First-principles data

Q: What does DFT-r2SCAN give for a neutral Te vacancy (V_Te) in In₂SbTe (P4/mmm) (cell size N_atoms = 32)?
A: The near-Fermi-level density of states (DOS, window half-width ≈ 0.4 eV) is 0.376 states/eV per atom.

Q: What does optB86b-vdW give for Ta₅Nb₃C₄ (Cm)?
A: The near-Fermi-level density of states (DOS, window half-width ≈ 0.4 eV) is 0.359 states/eV per atom.

Task: estimate the r2SCAN+rVV10 result for a Pt dopant on an Ir site (Pt_Ir) in IrAg₂Zn₅ (C2/m) (on 1 of 4 sublattice sites).
Answer: near-Fermi-level density of states (DOS, window half-width ≈ 0.4 eV) 0.275 states/eV per atom

Task: estimate the DFT-PBEsol result for a neutral Sn vacancy (V_Sn) in Y₅SnSi₂ (I4/mcm) (cell size N_atoms = 32) (remark: doubtful: it relaxed to a cell whose proportions differ from the given one's by over 8%).
Answer: near-Fermi-level density of states (DOS, window half-width ≈ 0.4 eV) 1.165 states/eV per atom

Q: What does DFT-HSE06 give for ZrTa₂ (P6₃/mmc)?
A: The near-Fermi-level density of states (DOS, window half-width ≈ 0.4 eV) is 1.323 states/eV per atom.

Task: estimate the r2SCAN+SOC result for Pd substituting for Si in Hf3Si2 (P4/mbm) (1 in 12).
Answer: near-Fermi-level density of states (DOS, window half-width ≈ 0.4 eV) 0.665 states/eV per atom

Q: What does DFT (LDA) give for W₂V₂S₅Te₃ (P3m1)?
A: The near-Fermi-level density of states (DOS, window half-width ≈ 0.4 eV) is 0.463 states/eV per atom, the spin polarisation near the Fermi level is -12.16 % and the maximum local spin moment is 0.617 μB.

Task: estimate the DFT (LDA) result for MgHfTi₂C (P4/mmm).
Answer: near-Fermi-level density of states (DOS, window half-width ≈ 0.4 eV) 0.656 states/eV per atom

Task: estimate the DFT-PBEsol result for a Ge dopant on a Ga site (Ge_Ga) in Pt₂AgGa (P4/mmm) (on 1 of 8 sublattice sites).
Answer: near-Fermi-level density of states (DOS, window half-width ≈ 0.4 eV) 0.260 states/eV per atom

Q: What does DFT-HSE06 give for neutral Ga on the Co site (Ga_Co) in Zr₄CoGa (P4/mcc) (cell size N_atoms = 24)?
A: The near-Fermi-level density of states (DOS, window half-width ≈ 0.4 eV) is 0.893 states/eV per atom.

Q: What does DFT-PBEsol give for a Ru dopant on an Ir site (Ru_Ir) in IrO₂ (P4₂/mnm) (on 1 of 8 sublattice sites)?
A: The near-Fermi-level density of states (DOS, window half-width ≈ 0.4 eV) is 0.472 states/eV per atom.

Q: What does SOGGA11 give for Co2FeNi6 (P-1)?
A: The near-Fermi-level density of states (DOS, window half-width ≈ 0.4 eV) is 1.273 states/eV per atom, the spin polarisation near the Fermi level is -51.59 % and the maximum local spin moment is 2.509 μB.

Q: What does DFT-PBEsol give for an Al dopant on a Fe site (Al_Fe) in Ni₃Fe (P6₃/mmc) (on 1 of 6 sublattice sites)?
A: The near-Fermi-level density of states (DOS, window half-width ≈ 0.4 eV) is 0.834 states/eV per atom, the spin polarisation near the Fermi level is -46.92 %, the cell spin magnetic moment is 23.78 μB and the maximum local spin moment is 2.801 μB.

Task: estimate the rMS-RPBEl result for a neutral Au-on-La antisite in La2Pd3AuSb4 (P-4m2) (30-atom cell).
Answer: near-Fermi-level density of states (DOS, window half-width ≈ 0.4 eV) 0.369 states/eV per atom

Task: estimate the DFT-PBEsol result for CaNi₄Ga₆ (P-6m2).
Answer: near-Fermi-level density of states (DOS, window half-width ≈ 0.4 eV) 0.404 states/eV per atom, polycrystalline shear modulus in the Voigt-Reuss-Hill approximation 48.74 GPa, aggregate Young's modulus Y (VRH) 128.6 GPa, elastic modulus C11 178.1 GPa, elastic modulus C12 92.86 GPa and elastic modulus C13 82.44 GPa

Q: What does DFT-HSE06 give for a neutral Sn vacancy (V_Sn) in CaCuSn (Pnma) (cell size N_atoms = 24)?
A: The near-Fermi-level density of states (DOS, window half-width ≈ 0.4 eV) is 0.354 states/eV per atom.

Q: What does r2SCAN+rVV10 give for N substituting for C in Fe2CoGaC (P2/m) (1 in 6)?
A: The near-Fermi-level density of states (DOS, window half-width ≈ 0.4 eV) is 0.559 states/eV per atom, the spin polarisation near the Fermi level is -45.39 %, the cell spin magnetic moment is 32.41 μB and the maximum local spin moment is 2.230 μB.

Q: What does DFT-r2SCAN give for neutral H in an interstitial position (Hᵢ) in La₂Cr₂C₃ (C2/m) (cell size N_atoms = 28)?
A: The near-Fermi-level density of states (DOS, window half-width ≈ 0.4 eV) is 0.638 states/eV per atom.

Q: What does DFT-PBEsol give for a neutral Cu vacancy (V_Cu) (6-fold site) in Ag₇Cu₃ (R-3m) (cell size N_atoms = 40)?
A: The near-Fermi-level density of states (DOS, window half-width ≈ 0.4 eV) is 0.280 states/eV per atom.

Task: estimate the DFT-PBEsol result for Nb₈Ge (Fmmm).
Answer: near-Fermi-level density of states (DOS, window half-width ≈ 0.4 eV) 0.989 states/eV per atom

Task: estimate the DFT-HSE06 result for a Sn dopant on a Ga site (Sn_Ga) (site 1 of 3) in La₂Pt₃InGa₄ (C222) (on 1 of 12 sublattice sites).
Answer: near-Fermi-level density of states (DOS, window half-width ≈ 0.4 eV) 0.424 states/eV per atom

Q: What does HSE12 give for neutral Pt on the Ti site (Pt_Ti) in TiMo₅PtAl (Pmm2) (cell size N_atoms = 32) (remark: doubtful: the average over energy may be far from the value at the Fermi level itself, and can even change the other way)?
A: The near-Fermi-level density of states (DOS, window half-width ≈ 0.4 eV) is 0.542 states/eV per atom.

Q: What does DFT-HSE06 give for a Zr dopant on an Y site (Zr_Y) (3-fold site) in Y₂PTe (R3m) (on 1 of 14 sublattice sites)?
A: The near-Fermi-level density of states (DOS, window half-width ≈ 0.4 eV) is 0.352 states/eV per atom.

Task: estimate the DFT-HSE06 result for a Pd dopant on a Ni site (Pd_Ni) in NiZnAs (F-43m) (on 1 of 8 sublattice sites).
Answer: near-Fermi-level density of states (DOS, window half-width ≈ 0.4 eV) 0.326 states/eV per atom

Task: estimate the DFT-r2SCAN result for TiAl₂ (C2/m).
Answer: near-Fermi-level density of states (DOS, window half-width ≈ 0.4 eV) 0.439 states/eV per atom

Task: estimate the DFT-r2SCAN result for Rh₂AgAuP₄O₁₆ (C2/m).
Answer: near-Fermi-level density of states (DOS, window half-width ≈ 0.4 eV) 0.406 states/eV per atom, spin polarisation near the Fermi level -19.06 % and maximum local spin moment 0.274 μB

Q: What does DFT-HSE06 give for a Pb dopant on an Al site (Pb_Al) in Cr₃Al (Pm-3n) (on 1 of 8 sublattice sites)?
A: The near-Fermi-level density of states (DOS, window half-width ≈ 0.4 eV) is 0.544 states/eV per atom.

Q: What does DFT-r2SCAN give for a Ge dopant on an As site (Ge_As) (9-fold site) in YRu₆As₄ (P-6m2) (on 1 of 12 sublattice sites)?
A: The near-Fermi-level density of states (DOS, window half-width ≈ 0.4 eV) is 0.547 states/eV per atom.

Task: estimate the DFT-r2SCAN result for a Sb dopant on a Nb site (Sb_Nb) in Nb₃Au (Pm-3n) (8.33% Sb substitution).
Answer: near-Fermi-level density of states (DOS, window half-width ≈ 0.4 eV) 0.919 states/eV per atom

Q: What does LDA (VWN) give for AgCuTl₂Cl₆ (I4/mmm)?
A: The near-Fermi-level density of states (DOS, window half-width ≈ 0.4 eV) is 0.243 states/eV per atom.

Task: estimate the r2SCAN+SOC result for a neutral N vacancy in Y2PtN2 (I4/mmm) (25-atom cell).
Answer: near-Fermi-level density of states (DOS, window half-width ≈ 0.4 eV) 0.161 states/eV per atom

Task: estimate the DFT-PBEsol result for Ca6Pt5Ag (Cmmm).
Answer: near-Fermi-level density of states (DOS, window half-width ≈ 0.4 eV) 0.259 states/eV per atom, polycrystalline shear modulus in the Voigt-Reuss-Hill approximation 32.58 GPa, aggregate Young's modulus Y (VRH) 85.25 GPa, isotropic Poisson ratio (VRH) 0.308, polycrystalline longitudinal elastic wave velocity vl 3.649 km/s and isotropic aggregate VS 1.921 km/s